Simulation summary

compound  space group  functional  remark  formation energy referenced to the C2/m phases of Zn₂Al₃ and In₂Al₃ [meV atom⁻¹]
Zn3InAl6  P1  PBEsol  doubtful: the cell and its end members may not have kept one structure  25.44
ZnIn3Al6  P1  PBE  doubtful: the cell and its end members may not have kept one structure  2.420